First-principles data

Hf₀.₅Zr₀.₅O₂:Zn (6.25 cat%) in the monoclinic P21/c phase with compensating V_O on 3.12% of sites, fully relaxed, single Hf₁₅Zr₁₅Zn₂O₆₂ SQS by r²SCAN+rVV10 (remark: not checked against measurements) → mean electronic dielectric constant 4.64
Al₂O₃(0001) (α phase, bare surface), etch step *Al + *OH + HCl(g) → *Al-Cl + H2O(g) (HCl turning OH into H2O; once the site has reacted with 1 HCl), periodic surface cell, 1.37 nm² in area by ωB97M-V//r²SCAN+rVV10 (remark: not checked against measurements; a barrierless path may exist; the barrier may be largely the molecule's release from another site) → intrinsic activation energy (relative to the adsorbed reactant) 0.64 eV, E_TS relative to the separated reactants -0.18 eV, activation energy of the reverse reaction, measured from the adsorbed products 0.66 eV, overall activation energy with desorption included, taken as the largest climb from any state to a later one 1.54 eV
gaseous Zr(C13H14)(OMe)(Me) (C13H14 has SMILES CC(C)(c1ccc[cH-]1)c1ccc[cH-]1), from the crystal with space group P21/c, 4 formula units per primitive cell by rev-vdW-DF2 → molecular dipole moment 1.70 D, mean Zr-O bond length 1.943 Å, mean Zr-C bond length 2.520 Å
P21/c monoclinic phase of ZrO₂ with Ti dopants occupying 6.25% of cation sites, lattice-matched to the polar phase's (001) plane under +2% biaxial strain, own minimum-energy orientation, cation disorder from a single Zr₃₀Ti₂O₆₄ SQS by r²SCAN+rVV10 → density 5.727 g/cm3, effective infrared-active mode frequency 340 1/cm
α-AlF₃(01-12) with one extra AlF₃ formula unit, added Al atom (originally bonded to 5 F) carrying 2 C2H5 (the surface has 2 F fewer), periodic surface cell, 1.92 nm² in area by r²SCAN+rVV10 (remark: a state may be metastable) → Bader charge on Al 2.45 e, total ligand charge from Bader analysis -1.47 e, Δz of the Al atom (positive outward) 0.65 Å, d_min(Al–surface) 1.81 Å, no. of Al-surface bonds left 2
H-covered Si(001)-(2×1) with rebonded SB step edges, apart from the reacting sites, reaction PH3(g) → PH2* + H* (dissociative adsorption) at the two atoms of the upper terrace's last dimer (bare Si and bare Si), slab model with a 4.73 nm² lateral cell by rev-vdW-DF2//r²SCAN+rVV10 (remark: not checked against measurements) → energy of adsorption before reaction, with negative values for bound states -0.84 eV, overall reaction energy, from the separated reactants to the product -2.16 eV
cleavage of the Si-O bond in the hydrogen silsesquioxane model cluster SiH₃-OSiH₃ by aqueous HF, explicit solvation by 3 further H2O, 1 mol dm⁻³ etchant, by an associative mechanism by DLPNO-CCSD(T)/CBS//B3LYP-D4 plus ωB97M-V/SMD solvation (remark: this method missed its lab check; the change with temperature is unreliable) → log10 of the pseudo-first-order Eyring rate constant per bond in s⁻¹ at 80 °C and 1 mol/L etchant 1.9
TiF₃⁺ + OH⁻ channel in the electron-impact ion-pair dissociation of gas-phase TiF₃(OH) by ωB97M-V//ωB97X-D3(BJ) (remark: not checked against measurements) → thermochemical onset at 0 K 12.19 eV
amorphous In-Ga-Zn-O (In:Ga:Zn = 2:1:2), O atom (bonded to 2 In, 1 Ga and 1 Zn; 3.38 Å from the defect) at an O vacancy holding one H (charge -1; as H on metal; the missing O was bonded to 2 In and 2 Zn; nearest metals In at 2.2 Å, In at 2.2 Å, Zn at 2.5 Å, Zn at 2.9 Å and Zn at 3.0 Å) by r2SCAN meta-GGA (remark: not checked against measurements; a learned potential made the glass; it may ionize in a larger cell; metals trap two of the electrons, and in HSE06 such forms are almost never as stable as charge +1; includes a lasting rearrangement of the glass; without the cell's charged background, about 0.2 eV higher per unit of positive charge; with the core hole its sign may differ) → O 1s binding energy shift without final-state effects, relative to the O average in the defect-free film -0.15 eV, change in the atom's initial-state O 1s binding energy on introducing the defect -0.39 eV
p(2×1)-O/Mo(110) (0.5 ML, threefold hollow), O atom (bonded to S) of intact adsorbed MeSO3H, 0.89 nm⁻² coverage by PBEsol ΔSCF on r²SCAN+rVV10 geometries (remark: not checked against measurements; at best metastable, as a reacted form is lower) → core-level O 1s binding-energy shift (relative to O bonded to S in gaseous MeSO3H, after adding the adsorbate-free surface's work function) -1.10 eV
CoSi₂, B step (close-packed, with a triangular microfacet) on the (111) surface, CaF2-type, no reconstruction, vicinal (110) with 4.3 Å wide terraces ending in a complete Si-Co-Si trilayer, step one trilayer high, lowest-energy edge (PBEsol, mid-range μ), stoichiometric, minimum edge CN = 6 on Co by GGA-PBEsol (remark: the same calculation in r2SCAN+rVV10 missed its lab check) → formation energy per step-edge period 712 meV, step line energy 189.4 meV/Å
sinoite (Si₂ON₂), Cu interstitial (Cuᵢ) by r²SCAN with HSE06 band edges (remark: a lower state may be missing; less sure for a partly filled d or f shell; the carriers may be the host's own; the host's gap may be too narrow) → transition level (+/−) above E_v 4.68 eV, transition level (+/−) below E_c 1.94 eV
gaseous Nb(O)Me3 by PBE0-D3(BJ) (remark: a structure keeps a stray imaginary mode) → μ 2.74 D, ε_HOMO -8.07 eV, theoretical HOMO–LUMO gap 6.44 eV, zero-point vibrational energy 278.2 kJ/mol, molar entropy under standard conditions of pressure, 298 K 406 J/(mol K), harmonic ν̃ of the most intense IR band 1034 1/cm
Ge(100)-(2×1) with one SH and one H coadsorbed on each dimer in a non-alternating arrangement along the row, surface Ge atom (bonded to H and 3 Ge; 2.1 Å below the surface's top heavy atom; one of 4 alike) by PBEsol ΔSCF on r²SCAN+rVV10 geometries (remark: its lab check passed, but had no case like this; a 3p hole stands in for the 3d one) → Ge 3d5/2 XPS binding energy on the vacuum scale with single-line experimental calibration 34.26 eV, binding energy offset of the germanium 3d5/2 photoemission peak from the substrate's own peak 0.08 eV
HfO₂(-111) (monoclinic, hydroxylated, terminal OH 2.3/nm², bridging OH 2.3/nm²), band of the O-H stretch of hydrogen-bonded OH bonded to two Hf (3 modes per cell) at the reacting site before the step O-H* + HfI4 → O-HfI3* + HI, computational cell 1.3 nm² in area by rev-vdW-DF2 (remark: not checked against measurements) → surface-normal component of the infrared intensity per cell 110 km/mol
clean strained Si(001)-(2×1), ε_∥ = +1.5%, reaction C (second layer) + Si (top layer) → C (top layer) + Si (second layer) (direct exchange between the top two layers; the two bonded atoms swap places directly, with no adatom or vacancy to help), slab model with a 2.44 nm² lateral cell by RPBE//r²SCAN+rVV10 (remark: not checked against measurements) → E_a from an intermediate 1.62 eV, energy barrier of the reverse step 2.07 eV, overall activation energy, largest rise from any state to a later one 1.63 eV